Sc2IrInO8 (Cmmm, #65), neutral missing O atom (next to 1 Ir), 24-atom simulation cell; DFT-LDA; electronic density of states near the Fermi level (within about 0.4 eV): 0.468 states/eV per atom
Ti5Sn2 (C2/m, #12), neutral missing Ti atom (site 3 of 3), 28-atom simulation cell; HSE06 hybrid DFT; electronic density of states near the Fermi level (within about 0.4 eV): 0.664 states/eV per atom
D019 WCo3, Sr substituting for W, 1 out of 6; BEEF-vdW; electronic density of states near the Fermi level (within about 0.4 eV): 1.047 states/eV per atom; DOS spin polarization near E_F: -14.84 %; net spin magnetization integrated over the cell: 6.638 μB; maximum spin magnetic moment on a single atom: 0.499 μB
aluminum monosulfide (Fm-3m, #225); r²SCAN-L; electronic density of states near the Fermi level (within about 0.4 eV): 0.376 states/eV per atom